crystal  symmetry  system  theory  result
K2CuNiF6  I4/mmm, No. 139  point defect Ba_K, substituted fraction x = 1/6  PBEsol  a-axis lattice constant 5.684 angstrom; cell parameter along the c axis 8.123 angstrom; average distance from the dopant site to its 12 nearest neighbors 2.802 angstrom; relative change in volume per atom 3.247 %
Li2CoCrO4  P2/m, No. 10  -  PBEsol  largest local magnetic moment (spin contribution) 2.322 μB
Mo3Cr  P4/mmm, No. 123  -  PBEsol  ⟨vF⟩ 4.222 10⁵ m/s; modulus of rigidity (Hill average) 118.0 GPa; Young's modulus (Voigt–Reuss–Hill average) 309.9 GPa; elastic modulus C11 487.4 GPa; elastic modulus C12 163.2 GPa; elastic modulus C13 173.5 GPa
MnFe2Pd2Ni7  P-4m2, No. 115  point defect Pt_Pd, substituted fraction x = 1/8  PBEsol+DMFT  long-time d-shell moment in the paramagnet (maximum over sites) 3.758 μB; maximum short-time (τ = 0) d-shell moment 3.876 μB
BeZn3Se4  P-43m  As substituting for Se, 1 in 16  r2SCAN+D4  ΔE_sub 2.29 eV
Sc2InAlN4  P4/mmm, No. 123  -  EV93  average electron effective mass 0.33 m_0
Ag5Sn  R32, No. 155  -  HSE06  ΔHf -0.01 eV atom⁻¹
BaCoAuP  P4/nmm, No. 129  -  PBEsol  bulk modulus B0 78 GPa
ZrNb2Al  P4/mmm, No. 123  neutral point defect V_Zr, cell size N_atoms = 32  HSE06  density of electronic states g(E) within roughly 0.4 eV on either side of the Fermi level 0.740 states/eV per atom
IrCoAl2  -  (110) slab, ~10 Å thick  PBEsol  a-axis lattice constant 4.136 angstrom; cell parameter along the b axis 11.56 angstrom; average nearest-neighbor distance ⟨dNN⟩ 2.463 angstrom; out-of-plane distance between the outermost atoms 8.668 angstrom
WMoCr  P3m1, No. 156  (11-20) slab, 8.6 Å thick  HSE06  calculated band gap 0.00 eV
AcHO2  P21/m  (100) surface, 13.0 Å film  r2SCAN+D3(BJ)-ATM  electron affinity (EA) 1.14 eV